Computed values

Compound & Space group & System & Theory & ΔE$_{f}$ [eV atom⁻¹] & observed \\
\hline
Sc4ZrP5 & Immm & - & r2SCAN meta-GGA & -1.7 & - \\
CrO2 & Pbcn & - & r2SCAN+U & -2.1 & CrO2 (P42/mnm): formation enthalpy -598 kJ/mol, or -2.07 eV/atom (298 K) \\
Li$_{2}$O$_{8}$PbSrV$_{2}$ & P$\bar{4}$ & - & r2SCAN meta-GGA & -2.5 & - \\
P$_{4}$PdSi$_{3}$ & I$\bar{4}$2m & - & r2SCAN meta-GGA & -0.3 & - \\
LiRuTi$_{2}$ & Fm$\bar{3}$m & - & r2SCAN meta-GGA & -0.3 & - \\
BeS$_{4}$Sc$_{2}$ & Fd$\bar{3}$m & - & r2SCAN+rVV10 & -1.9 & - \\
GeS$_{4}$Sc$_{5}$ & I4/m & - & r2SCAN meta-GGA & -1.9 & - \\
Be$_{3}$V$_{2}$Zn & P6$_{3}$/mmc & - & r2SCAN meta-GGA & -0.2 & - \\
AsCdMgPZn & P3m1 & - & r2SCAN+rVV10 & -0.4 & - \\
CdGeSe$_{3}$ & C222 & - & r2SCAN+rVV10 & -0.5 & - \\
B$_{2}$Ru$_{3}$Y & P6/mmm & - & GGA-PBEsol & -0.5 & - \\
La$_{2}$O & P4/mmm & - & r2SCAN meta-GGA & -2.0 & - \\
Bi$_{3}$LaNb$_{2}$O$_{11}$PbTe & P2$_{1}$ & - & r2SCAN meta-GGA & -2.2 & - \\
BGa$_{2}$Ir$_{6}$ & I4/m & - & r2SCAN+rVV10 & -0.2 & - \\
Mg$_{6}$S$_{5}$Se & P$\bar{4}$m2 & - & HSE06 hybrid DFT & -1.5 & - \\
MnP-type IrSi & - & - & r2SCAN meta-GGA & -0.7 & formation enthalpy -128 kJ/mol (298 K) \\
K$_{2}$O$_{7}$V$_{2}$Zn & P$\bar{4}$2$_{1}$m & - & r2SCAN+U & -2.3 & - \\
PdSr$_{3}$ & Pnma & - & r2SCAN meta-GGA & -0.3 & - \\
AlS$_{4}$Zr$_{2}$ & Fd$\bar{3}$m & - & r2SCAN meta-GGA & -1.5 & - \\
AlO$_{6}$SbTi & P4$_{2}$nm & - & r2SCAN meta-GGA & -2.6 & - \\
Gd$_{5}$O$_{12}$Sc$_{3}$ & P1 & - & r2SCAN meta-GGA & -3.8 & - \\
AlCoFeTi & F$\bar{4}$3m & - & r2SCAN meta-GGA & -0.5 & - \\
H$_{2}$N$_{6}$Zr$_{7}$ & P6$_{3}$/mmc & - & r2SCAN meta-GGA & -1.7 & - \\
Al$_{2}$BC & R3m & ISPIN = 1 & r2SCAN meta-GGA & 0.2 & - \\